{"formula": "zinc blende SiGe", "case": "vacancy–tin complex (Vac(Si)–Sn(Ge)), an ordered alloy, charge 0, spin 1, about C3v symmetry, nucleus: Si with 4 Ge at 2.40 Å, 6.09 Å from the atom with the most spin, mean of 6 alike", "xc": "PBEsol on HSE06 geometries", "remark": "the ground state is unsure; probably depends on the cell's size; the isotropic part lacks core polarization", "²⁹Si isotropic hyperfine coupling constant [MHz]": -2.76, "axial spin-dipolar term b of the ²⁹Si A-tensor (A∥ = a_iso + 2b) [MHz]": -0.82}
{"formula": "4H-SiC", "case": "complex formed by a vanadium substitutional on silicon and a phosphorus substitutional on carbon, 4H polytype, charge +1, spin 1/2, on the quasi-cubic site of C and the quasi-cubic site of Si, about Cs symmetry, nucleus: Si with 4 C at 1.86 to 1.89 Å, 3.22 Å from the atom with the most spin, mean of 2 alike", "xc": "HSE06 hybrid DFT", "remark": "the isotropic part lacks core polarization", "²⁹Si isotropic hyperfine coupling constant [MHz]": -8.65, "axial spin-dipolar term b of the ²⁹Si A-tensor (A∥ = a_iso + 2b) [MHz]": -0.86}
{"formula": "β-Si₃N₄", "case": "mercury substitutional on silicon (Hg(Si)), charge +1, spin 3/2, about C1 symmetry, nucleus: Si with 4 N at 1.71 to 1.74 Å, 3.66 Å from the atom with the most spin", "xc": "r2SCAN on HSE06 geometries", "remark": "the ground state is unsure; the isotropic part lacks core polarization", "²⁹Si isotropic hyperfine coupling constant [MHz]": 7.91, "axial spin-dipolar term b of the ²⁹Si A-tensor (A∥ = a_iso + 2b) [MHz]": 0.12}
{"formula": "Si₂N₂O", "sg": "Cmc2₁", "case": "phosphorus–boron complex (P(Si)–B(Si)), charge +1, spin 1/2, about C1 symmetry, nucleus: Si with 1 O at 1.61 Å and 3 N at 1.70 to 1.82 Å, 1.82 Å from the atom with the most spin", "xc": "DD-PBE0 on HSE06 geometries", "remark": "not fully relaxed; the isotropic part lacks core polarization", "²⁹Si isotropic hyperfine coupling constant [MHz]": 26.0, "axial spin-dipolar term b of the ²⁹Si A-tensor (A∥ = a_iso + 2b) [MHz]": 0.39}
{"formula": "diamond cubic Si", "sg": "Fd-3m", "case": "Au on Si's site next to Ga on Si's site, charge 0, spin 1, about C3v symmetry, nucleus: Si with 3 Si at 2.34 to 2.37 Å and 1 Ga at 2.39 Å, 4.01 Å from the atom with the most spin, mean of 3 alike", "xc": "DD-PBE0 on HSE06 geometries", "remark": "the ground state is unsure; the isotropic part lacks core polarization", "²⁹Si isotropic hyperfine coupling constant [MHz]": -6.12, "axial spin-dipolar term b of the ²⁹Si A-tensor (A∥ = a_iso + 2b) [MHz]": -2.06}
{"formula": "α-quartz SiO2", "sg": "P3221", "case": "S on O's site next to Sn on Si's site, charge +3, spin 1/2, about C1 symmetry, nucleus: Si with 4 O at 1.57 to 1.75 Å, 2.95 Å from the atom with the most spin", "xc": "HSE06 hybrid DFT", "remark": "the isotropic part lacks core polarization", "²⁹Si isotropic hyperfine coupling constant [MHz]": 2.16, "axial spin-dipolar term b of the ²⁹Si A-tensor (A∥ = a_iso + 2b) [MHz]": -0.38}
{"formula": "hafnon (HfSiO₄)", "case": "silicon–boron complex (Si(Hf)–B(Si)), charge 0, spin 1/2, about C1 symmetry, nucleus: Si with 4 O at 1.59 to 1.66 Å, 3.13 Å from the atom with the most spin", "xc": "PBEsol on HSE06 geometries", "remark": "a lower, rearranged state exists; the isotropic part lacks core polarization", "²⁹Si isotropic hyperfine coupling constant [MHz]": 6.57, "axial spin-dipolar term b of the ²⁹Si A-tensor (A∥ = a_iso + 2b) [MHz]": 0.93}